First-principles data

Q: What does r2SCAN give for an interstitial Mo atom in normal-density a-SiO₂ generated by bond switching (charge 0, mean over cells) (remark: the glass is a bond-switching model)?
A: The Bader charge on the molybdenum (Mo) atom before migration is 0.99 e, the net spin moment at the initial site of the migration path is 4 Bohr magnetons, the shortest interatomic distance to Mo in the initial state of migration is 1.96 angstrom and the distortion energy of the amorphous matrix in the initial state of migration is 5.75 eV.

Task: estimate the r2SCAN on r2SCAN+rVV10 geometries result for a surface Mo atom (bonded to 10 Mo, and to O of the adsorbate; 0.1 Å above the adsorbate-free surface's top heavy atom) beside intact adsorbed COS on clean Mo(110) (coverage 0.89 per nm²) (remark: partly dissociated, with a bond stretched by over 18%; at best metastable, as a reacted form is lower).
Answer: Bader atomic charge q(Mo) in the electronic ground state 0.30 e and Bader charge of Mo with the core hole (hole charge included) -0.13 e

Q: What does r2SCAN give for Mo_Pt at the (111) CTB in Pt in No. 225?
A: The net atomic charge of Mo from Bader analysis, site nearest the fault plane is 1.36 e, the nearest-neighbor distance of Mo on the site nearest the fault plane is 2.739 angstrom, the Bader charge of Mo far from the fault is 1.37 e, the Mo nearest-neighbour distance far from the fault plane is 2.734 angstrom and the ΔV_rel at a site remote from the fault plane is -0.4 Å3.

Task: estimate the r2SCAN on r2SCAN+rVV10 geometries result for a Mo atom (bonded to 6 F, and to O of the surface) of intact adsorbed MoF6 on hydroxylated wurtzite ZnO(0001) surface with 5.6 OH per nm² in bridge sites (coverage 0.92 per nm²) (remark: the slab has an unscreened polarization field; partly dissociated, with a bond stretched by over 18%; a bond of the surface opens).
Answer: Bader atomic charge q(Mo) in the electronic ground state 3.03 e